Calculated properties

Crystal & System & Method & Remark & A_iso(¹¹⁵In) [MHz] & ¹¹⁵In anisotropic HF coupling A_aniso (A∥ = A_iso + 2A_aniso) [MHz] \\
\hline
c-In2O3 & substitutional Be on the In site (Be_In), charge 0, spin 1/2, on the In site with 6 O at a mean 2.19 Å, about C1 symmetry, nucleus: In with 6 O at 2.13 to 2.28 Å, 4.75 Å from the atom with the most spin & PBEsol on HSE06 geometries & a lower, rearranged state exists; the isotropic part lacks core polarization & -62.4 & 3.16 \\